Computed values

formula & symmetry & case & method & remark & result & experiment \\
\hline
AlInGaTe$_3$ & C2/m, no. 12 & - & LDA & - & DOS near E$_F$ (about ±0.4 eV) 0.385 states/eV per atom & - \\
MgNi & P6$_3$/mmc, no. 194 & point defect Mg$_{Ni}$[0], supercell of 36 atoms & r2SCAN+rVV10 & - & DOS near E$_F$ (about ±0.4 eV) 0.664 states/eV per atom & - \\
BaYIn$_2$ (110) surface & P4/mmm, no. 123 & 5.5 Å thin film & r2SCAN+SOC & - & work function 2.96 eV & - \\
Ta$_2$CN & Cmc2$_1$, no. 36 & point defect C$_{N}$[0], 32-atom cell, chemical potentials of the pure elements & PBEsol & - & defect formation enthalpy ΔH$_f$ 2.28 eV & - \\
BaSr$_3$O$_8$ & Immm, no. 71 & - & SOGGA & doubtful: it includes the strain energy of another functional's geometry & formation energy -1.94 eV/atom & - \\
Pd$_2$Ni (100) surface & I4/mmm, no. 139 & 4.1 Å thin film & optB88-vdW & - & magnetization M 0.54 μ_B/atom & - \\
InGaSTe & P$\bar{6}$m2, no. 187 & point defect P$_{Te}$, 1-in-8 replacement & r2SCAN+rVV10 & doubtful & net spin magnetic moment per cell 0.000 μ_B; largest local magnetic moment (spin contribution) 0.000 μ_B & - \\
ScPt2Zn & I4/mmm & neutral Sc vacancy, 32-atom cell, from the pure elements & PET-OMat-S (machine-learned potential) & - & defect formation enthalpy ΔH$_f$ 3.36 eV & - \\
Ca$_2$Ni$_2$Zn & Immm, no. 71 & - & r2SCAN-L & - & DOS near E$_F$ (about ±0.2 eV) 0.524 states/eV per atom & - \\
Pd2AsTe & P21/c & (010) surface, 6.4 Å film & AM05 & - & DOS near E$_F$ (about ±0.2 eV) 0.604 states/eV per atom & - \\
Ca$_2$N$_2$S & C2/c, no. 15 & - & PET-MAD-S 1.6 (machine-learned potential) & - & Voigt–Reuss–Hill shear modulus 33.56 GPa; Hill-averaged Young's modulus 84.49 GPa; ν (Hill average) 0.259; longitudinal acoustic velocity (polycrystalline average) 6.246 km s⁻¹; transverse elastic wave velocity in the polycrystal 3.562 km s⁻¹; elastic Debye temperature θ$_D$ 453.0 K & - \\
MgScRhPd & - & (110)-oriented film, thickness of about 11 Å, with substitution of the outermost Mg by Ag & HSE06 & - & calculated E$_{gap}$ 0.00 eV & - \\
C14 Laves phase TaCo$_2$ & - & point defect Mo$_{Ta}$, 1-in-12 replacement & PBEsol & - & DOS near E$_F$ (about ±0.4 eV) 1.429 states/eV per atom; net spin magnetic moment per cell 0.000 μ_B; largest local magnetic moment (spin contribution) 0.000 μ_B & - \\
RbAu$_2$PSe$_4$ (100) surface & I222, no. 23 & 12.8 Å thin film & TM & - & conduction band minimum below the vacuum level 3.13 eV & - \\
LaPt$_2$Ag$_3$ & P6/mmm, no. 191 & - & vdW-DF-C09 & - & DOS near E$_F$ (about ±0.4 eV) 0.342 states/eV per atom & - \\
CuCoS$_2$ & P2$_1$/m, no. 11 & - & PBEsol & - & formation energy -0.37 eV/atom & - \\
YAlCO & P6$_3$mc, no. 186 & - & GW (G0W0 from r2SCAN) & - & calculated E$_{gap}$ 2.34 eV & - \\
CsRbLa2O4 & P-6m2 & neutral O vacancy (site 1 of 2), 32-atom cell & LDA & - & net spin magnetic moment per cell 0.000 μ_B; largest local magnetic moment (spin contribution) 0.000 μ_B & - \\
geikielite (MgTiO$_3$) & - & - & r2SCAN-L & - & calculated widest gap in the density of states around E$_F$ 3.765 eV; calculated HOMO-LUMO energy gap ΔE$_{HL}$ 3.765 eV & band gap 3.7 eV (298 K) \\
WCo4Rh4 & Cm & - & r2SCAN-L & - & magnetization M 0.81 μ_B/atom & - \\
Sr2PdO4 & Pbam & (010) surface, 9.8 Å film & r²SCAN & - & conduction band minimum below the vacuum level 3.03 eV & - \\
HfSnPtSe$_6$ & Cm, no. 8 & 2D sheet, 2 layers thick & r2SCAN+D3(BJ) & - & conduction band minimum below the vacuum level 4.84 eV & - \\
LaHCl$_2$ & P6$_3$/mmc, no. 194 & - & rVV10 & - & calculated widest gap in the density of states around E$_F$ 3.974 eV; calculated HOMO-LUMO energy gap ΔE$_{HL}$ 3.974 eV & - \\
Mo$_2$Rh$_4$CoNi & Ima2, no. 46 & - & r²SCAN & - & volume 13.3 A^3/atom & - \\